Calculated properties

compound; symmetry; functional; calculated band gap Eg [eV]
ScCoMnGe2; F222; PBEsol+DMFT; 0.00